Computed values

[PBE] ScCrZrO5 in Cmc2_1, no. 36: magnetic moment per atom = 0.38 Bohr magnetons per atom
[r2SCAN] Cu2PdF6 in P2_1, no. 4: magnetic moment per atom = 0.00 Bohr magnetons per atom
[r²SCAN+U] VP2O7 in Cc, no. 9: largest local moment = 0.80 μB, saturation magnetization = 0.10 T, energy of the lowest non-ferromagnetic order relative to the ferromagnetic state = 1 meV per magnetic atom
[r²SCAN+rVV10] ordered Cs0.2Rb0.8F in P4/m, no. 83: heat of formation = -2.87 eV/atom
[r2SCAN] Cs2MgSnO4 in I-4: magnetic moment per atom = 0.00 Bohr magnetons per atom
[r2SCAN] BiOsO4 in Cmcm, no. 63: heat of formation = -1.23 eV/atom
[r2SCAN] Sc3Co2NiC3 in Cccm, no. 66: mean atomic volume = 13.0 Å3/atom
[r²SCAN+U] Co6Fe3Ge3O16 in Cm, no. 8 (remark: the magnetic order is undecided): magnetic moment per atom = 0.93 Bohr magnetons per atom
[r²SCAN+rVV10] LiEuF3 in Pnma, no. 62: crystallographic density D_x = 6.28 g/cm^3, E_compound − E_competing phases = 17 meV atom⁻¹, energy of cohesion = 5.08 eV/atom
[PBE] CsNpO4 in P4/mmm, no. 123: magnetic moment per atom = 0.00 Bohr magnetons per atom
[r2SCAN] TcNiSi in Pnma, no. 62: E_compound − E_competing phases = 35 meV atom⁻¹, total DOS at the Fermi energy = 0.60 per eV per atom
[r²SCAN+rVV10] double perovskite Cs2AgFeBr6: heat of formation = -1.25 eV/atom